[DD-PBE0 on HSE06 geometries] monoclinic hafnia, lanthanum atom occupying a hafnium lattice site neighboring lithium in an interstitial position, charge +1, spin 1/2, about C1 symmetry, nucleus: Hf with 7 O at 2.03 to 2.73 Å and 1 Li at 2.58 Å, 2.73 Å from the atom with the most spin: net unpaired spin inside the atomic Voronoi polyhedron = -0.011 electrons
[r²SCAN on HSE06 geometries] 4H-silicon carbide, magnesium atom occupying a silicon lattice site neighboring a magnesium atom occupying a silicon lattice site, 4H polytype, charge +1, spin 5/2, on the hexagonal site of Si and the quasi-cubic site of Si, about Cs symmetry, nucleus: C with 3 Si at 1.85 Å and 1 Mg at 2.11 Å, 3.24 Å from the atom with the most spin: net unpaired spin inside the atomic Voronoi polyhedron = 0.370 electrons
[DD-PBE0 on HSE06 geometries] silicon-I, gold on a lattice site neighboring antimony on a lattice site, charge +1, spin 1/2, about Cs symmetry, nucleus: Si with 4 Si at 2.35 to 2.37 Å, 7.81 Å from the atom with the most spin, mean of 2 alike (remark: the ground state is unsure): net unpaired spin inside the atomic Voronoi polyhedron = 0.017 electrons
[DD-PBE0 on HSE06 geometries] m-zirconium dioxide, calcium atom occupying a zirconium lattice site neighboring a chlorine atom occupying an oxygen lattice site, charge -2, spin 1/2, on the O site with 3 Zr at a mean 2.09 Å, about C1 symmetry, nucleus: Zr with 7 O at 2.07 to 2.29 Å, 3.11 Å from the atom with the most spin: net unpaired spin inside the atomic Voronoi polyhedron = 0.187 electrons